At the RPBE//rev-vdW-DF2 level, the bond-breaking step RhCl₃* → RhCl₂* + Cl* on oxygen-precovered rhodium (111), 9.9 O nm⁻² (cell cross-section 1.01 nm^2) (remark: the layer rearranges into a higher form than its reference, and a lower one may exist; the search may have missed a lower arrangement of the layer) shows an energy barrier for the surface reaction from the adsorbed initial state of 0.65 eV, a reverse activation barrier from the separately adsorbed products of 0.13 eV and a transition-state level on the energy profile, with the gas-phase reactant as zero of 0.11 eV.

At the harmonic transition-state theory on RPBE//rev-vdW-DF2 level, the elementary reaction Si₃H₈* → SiH₃SiHSiH₃* + H* on the Si-terminated (111) surface of C54-phase TiSi₂ at a preadsorbed Br coverage of 8.8 nm⁻² (cell cross-section 1.36 nm^2) (remark: the layer has a lower arrangement that the search missed; the surface itself rearranges; counts from the reactant's rearranged layer; the top may be too high, as its layer is in a higher form than the reactant's; the search may have missed a lower arrangement of the layer; may include a further rebuilding of the surface; the layer is metastable) shows a log10 of the reactive sticking probability at 300 °C, assuming no blocking by the layer of -36.5.

At the r²SCAN+rVV10 level, the etch reaction BaF2(s) + 2 CO(g) → BaF2(CO)2(g) of BaF₂ (bulk) (space group Fm-3m) shows an overall reaction energy, normalised to the number of atoms removed of 3.53 eV.

According to hybrid DFT (HSE06), the vacancy-Te pair (V_{P}–Te_{P}) in zinc-blende GaP (charge +1, spin 1/2, about C1 symmetry, nucleus: Ga with 3 P at 2.37 to 2.38 Å, with the most spin) (remark: this charge is never the stable one) has an atomic spin population (Voronoi partitioning) of 0.398 electrons, an atomic s spin population ρs (PAW sphere) of 0.107 electrons, a p-orbital spin population in the atom's PAW sphere of 0.183 electrons and an integrated d spin density inside the atomic PAW sphere of -0.001 electrons.

At the PBEsol with a finer k-mesh on r²SCAN+rVV10 geometries level, a short-circuited NiSi₂(111)/Zn₀.₆₇Mg₀.₃₃O(0001)/NiSi₂(111) capacitor with a wurtzite film and Si-terminated electrodes (thickness 8 cation planes, zigzag-ordered alloy, fluorite-type NiSi₂ electrode strained to the film, abrupt single-domain model) (remark: the same calculation in HSE06 missed its lab check; carriers spilled into the film in r2SCAN+rVV10, so barriers and fields reflect a pinned band edge, not the interface) shows a Schottky barrier for electrons ΦBn (P away from the contact) of -0.28 eV, an EC − EF at the interface that the polarisation points towards of -0.32 eV, a hole Schottky barrier height with polarization pointing away from the interface of 1.91 eV and a Φp (P pointing toward the interface) of 1.95 eV.

At the r²SCAN ΔSCF level, a Zn atom (with a share of the trapped electrons; neighbours O at 1.86, 2.00 and 2.21 Å; nearest metal In at 2.60 Å; 1.64 Å from the defect) at an O vacancy with one H 3.7 Å away (charge -1; as H on metal; the missing O was bonded to 1 In, 1 Ga and 2 Zn; the metals nearest to the vacant site are Zn at 1.6 Å, In at 2.0 Å, In at 2.2 Å, Zn at 2.3 Å and Ga at 3.0 Å) in amorphous In-Ga-Zn oxide (In:Ga:Zn = 4:2:3) (remark: not checked against measurements; a learned potential made the glass; it may ionize in a larger cell; metals trap two of the electrons, and in HSE06 such forms are almost never as stable as charge +1; without the cell's charged background, about 0.2 eV higher per unit of positive charge) shows a core-electron binding energy shift ΔCEBE of Zn 2p from the Zn mean in the defect-free film of 0.18 eV.

At the B3LYP-D4/C-PCM level, the transition state for aqueous cleavage of the Al-N bond in the Al(OH)₂(H₂O)-NH₂ cluster model of AlN by OH⁻ (3 further explicit waters, etchant at 1 mol/L, hydrolysis; at this point: Al-N breaks) shows an Al–N distance to the leaving group of 2.796 Å and an absolute value of the imaginary frequency of 91 cm-1.

According to HISS, oxygen interstitial near the heterointerface of an amorphous SiO₂ film on amorphous InGaZnO₄ (1.2 Å into the amorphous InGaZnO4 from interface 1, bonded to 1 In + 1 O at charge +2, bonded to 2 Ga + 1 In at charge -2, Fermi level at the VBM of amorphous InGaZnO4, against O2 molecules) (remark: one site in one model; includes a wider rearrangement of the stack; not converged with the cell's size; not checked against measurements) has a formation energy (q = +2) of -1.87 eV.